[r2SCAN+rVV10] a-HfF4, ligand transfer F* + Al(CH3)3 → CH3* + AlF(CH3)2, which hands CH3 to a top Hf atom (originally bonded to 6 F), 1.39 nm² cell (remark: one site of one small amorphous model): equilibrium length of the newly formed C-Hf bond in the optimized product structure = 2.17 Å
[r2SCAN+rVV10] surface-fluorinated monoclinic HfO2(-111) (F coverage: 18.3 atoms/nm²), ligand transfer F* + B(CH3)3 → CH3* + BF(CH3)2, which hands CH3 to a top Hf atom (originally bonded to 5 F and 3 O), 1.31 nm² cell (remark: the starting site has a lower form; the surface is metastable, as it has a lower form): equilibrium length of the newly formed C-Hf bond in the optimized product structure = 2.19 Å